DFT results

| Compound | Space group | Case | Theory | Remark | Result |
|---|---|---|---|---|---|
| amorphous Al2O3 | - | reaction Al-O + CH3OH → Al-OCH3 + H-O of one molecule with one Al-O bond, at the bond with the lowest transition state found | PBE0-D3(BJ) on r2SCAN+rVV10 geometries | barely checked against measurements; a learned potential made the glass; probably about 0.2 eV too low, to judge by coupled cluster on molecules; the search is unsure in glasses with a metal; the molecule may have easier ways to react; the attacked bond doesn't fully break; a higher saddle may lie on the way | barrier to reaction from the molecule's energetically most favourable state beside the bond 0.06 eV |
| bare W(110) versus amorphous Si3N4 with 4.3 NH2 and 4.3 NH per nm² | - | initial uptake of tetrakis(dimethylamido)hafnium after the inhibitor 1-hexyne (100 Pa; a full layer wherever it stays), precursor at 10 Pa | transition-state theory on rev-vdW-DF2//r2SCAN+rVV10 (no better than guessing on published processes) | this method missed its lab check on sticking probabilities; first steps on ideal surfaces, not a film's selectivity; one patch of a glass that a learned potential made; the slab has a lower form; this approach missed its lab check on selectivity; uptake on W(110) is rough | log10(R_W(110)/R_Si$_3$N$_4$) for uptake at 150 °C -60.3; log10(R_W(110)/R_Si$_3$N$_4$) for uptake at 250 °C -48.8; log10(R_W(110)/R_Si$_3$N$_4$) for uptake at 350 °C -40.9 |
| amorphous SiO2 of ordinary density, built by bond switching | - | one NH3 molecule, at one cell's lowest site, centred 2.28 Å from the nearest atom of the undisturbed glass, closest contact N to Si 2.03 Å, at rest | r2SCAN+rVV10 | the glass is a bond-switching model | net Bader charge on the molecule 0.07 e; largest bond distance within the molecule 1.023 angstrom; greatest distance moved by any atom of the glass 0.38 angstrom; strain energy stored in the glass 1.01 eV |
| PH$_3$ adsorbed on H-terminated Ge(100)-(2×1) with one H per dimer atom | - | coverage 0.78 per nm², intact | r2SCAN+rVV10 | - | surface deformation energy 0.01 eV; E$_{def}$(adsorbate) 0.00 eV; interaction energy between the deformed adsorbate and the deformed surface -0.24 eV; non-local dispersion part of the adsorption energy -0.15 eV; zero-point energy change upon adsorption (ΔZPE) 0.04 eV; highest harmonic ν̃ of the adsorbate 2406 cm⁻¹ |
| CO$_2$ on clean MgO(100) | - | coverage 0.71 per nm², intact | HSE06-D3//r2SCAN+rVV10 | - | ΔE$_{ads}$ (negative means binding) -0.87 eV |
| a free-standing (111) film of 5 cation layers cut from polar orthorhombic (Pca21) HfO2 | - | polar axis c, with 1 × (O replaced by N on the positive face and H⁺ added on the negative face) per 45 Å² cell | PBEsol on r2SCAN+rVV10 geometries | not checked against measurements | surface energy σ (mean of both faces, relative to the crystal and free NH3 and H2O at 0 K) 1.50 J/m^2; formation energy relative to bulk monoclinic P21/c and gas-phase NH$_3$ and H$_2$O at 0 K 481.6 meV per cation; polymorph energy of the bulk from which the slab was cut, measured from the monoclinic (P21/c) bulk 60.0 meV per cation; surface charge-pair formation energy E$_f$ with respect to the clean film (per pair, NH$_3$ in, H$_2$O out, favorable if negative) 0.459 eV |
| otherwise hydrogen-covered silicon (110) face | - | band of the rock of SiH2 bonded to Cl and Si (mixed with the motion of the slab's own bonds; one mode per cell) at the reacting site before the step SiH2Cl* → SiH* + HCl(g) (at two bonded surface atoms (Si-SiH2Cl and Si-H)), 1.3 nm² cell | DFT (PBEsol) | not checked against measurements | IR intensity per cell from the dynamic dipole normal to the surface 0.0 km/mol |
| free-standing (0001) film of 4 cation layers cut from hexagonal (P-3m1) La2O3 | - | indexed on a 3.9 × 3.9 × 6.1 Å cell, 2×2 cell, with 7 H2O taken up on each face per 53 Å² cell | r2SCAN+rVV10 | not checked against measurements; the film left that phase as it relaxed, and what it became depends on the search; the phase may yet survive in DFT; some molecules are loosely bound and turn easily; sensitive to the arrangement of H | magnitude of the vacuum-level offset between the two faces 0.00 eV |
| orthorhombic YScO$_3$ | Pnma, #62 | - | DFT-LDA | - | ε(0) (at 0 K) 25.3 |
| zinc-blende AlP | - | $\mathrm{Mo_{Al}}$ center, charge +1, 2 unpaired electrons, no free-carrier scattering | r2SCAN + T-matrix and Boltzmann transport | this method missed its lab check on dopants that give free carriers; the defect's scattering is probably a little low; leaves out scattering by the defect's spin or reorientation | κ$_{lat}$(300 K) at a defect concentration of 1×10¹⁷ cm⁻³ 105 W/(m·K); phonon heat conductivity for 1 × 10¹⁸ defects per cubic centimetre at room temperature 103 W/(m·K); lattice thermal conductivity at room temperature for a defect concentration of 1 × 10¹⁹ cm⁻³ 87.9 W/(m·K); κ$_L$ at room temperature with 1 × 10²⁰ defects/cm³ 48.0 W/(m·K); κ$_{lat}$(300 K) at a defect concentration of 1×10²¹ cm⁻³ 16.7 W/(m·K) |
| pristine AlN(10$\bar{1}$0) | - | etch step CHF3(g) → CF2 (near the surface, with no covalent bond to it) + F (on 1 Al) + H (on 1 N) (CHF3 breaking its C-F bond), 0.93 nm² cell | r2SCAN+rVV10 | not checked against measurements | E$_a$ (from the adsorbed state) 0.40 eV; transition state energy E$_{TS}$ referenced to the free reactants -0.42 eV; reverse barrier height 0.88 eV |
| rutile TiO$_2$ with 2 Ti replaced by Al and 1 oxygen vacancy in a supercell of 16 formula units | - | one quasi-random cell, stress-free, space group Cm, the ideal rutile cell's axes a ≤ b | DFT (PBEsol) | the same calculation in r2SCAN+rVV10 missed its lab check; the cell is polar, so this may be a frozen ferroelectric's response; undoped rutile TiO2 comes out much too soft | a-axis soft-mode frequency 63 cm⁻¹; b-axis soft-mode frequency 63 cm⁻¹; c-axis soft-mode frequency 63 cm⁻¹; relative weight of the soft mode in the phonon part of the permittivity (E ∥ a) 0.48; fraction of the b-axis ionic permittivity due to the soft mode 0.48; relative contribution of the soft mode to the lattice dielectric constant along c 0.10 |
| rutile TiO$_2$ with 1 Ti replaced by Be and 1 oxygen vacancy in a supercell of 8 formula units | - | lowest arrangement found, stress-free, space group P1, the ideal rutile cell's axes a ≤ b | r2SCAN+rVV10 | not checked against measurements | cell parameter a 4.606 angstrom; lattice parameter b 4.631 angstrom; unit-cell edge length c 2.932 angstrom; V/f.u. 31.26 Å^3; maximum lattice angle deviation from 90° 1.7 ° |
| elementary step SiH$_3$OC(CF$_3$)(CHC(CF$_3$)(O))* → SiH$_2$OC(CF$_3$)(CHC(CF$_3$)(O))* + H* over the Ir(111) slab | - | - | r2SCAN+rVV10//rev-vdW-DF2 | the same calculation in rev-vdW-DF2 missed its lab check; the path may rise further; it probably has a faster way to split; only an estimate, as no saddle converged | energy barrier for the surface reaction from the adsorbed initial state 0.06 eV; transition-state energy relative to the gas-phase reactant -0.28 eV |
| surface step [CuO(Me-amd)]_ads → [CuO]_ads + [Me-amd]_ads on the Cu(111) facet | - | Me-amd: N,N'-dimethylacetamidinate | harmonic transition-state theory on RPBE//rev-vdW-DF2 | - | log10 of the rate constant of the forward reaction in s⁻¹ at 200 °C 3.9; log10 of the rate constant of the forward reaction in s⁻¹ at 300 °C 5.4; log10 of the rate constant of the forward reaction in s⁻¹ at 400 °C 6.5; log10 of the reverse rate constant in s⁻¹ at 300 °C, per site at unit coverages 10.5 |
| H$_2$O* + O* → 2 OH* on the Si-terminated Mo$_5$Si$_3$(110) surface | - | - | optB88-vdW//rev-vdW-DF2 | the same calculation in rev-vdW-DF2 missed its lab check | E$_{TS}$ − E$_{IS}$, with the reactants adsorbed separately as the initial state 0.46 eV |